DFT results

| Formula | System | Method | Remark | EB(Zr 3d5/2) − EB(substrate Zr 3d5/2) [eV] |
|---|---|---|---|---|
| OH-terminated m-ZrO2(-111) (4.5 bridging OH nm⁻²) | surface Zr atom (bonded to 6 O, and to N of the adsorbate; 1.5 Å below the adsorbate-free surface's top heavy atom) beside the adsorbed product of the step O-Zr(C5H5)(NMe2)2* + O3 → O-Zr(C5H5)(NMe2)(NMeCH2-OOOH)* (earlier: ZrCp(NMe2)3 binds at O-H and loses NMe2 as HNMe2), coverage 0.75 per nm² | HSE06 ΔSCF on r2SCAN+rVV10 geometries | its lab check passed, but had no case like this; the product may have lower forms; less sure for a transition metal in a compound | -0.24 |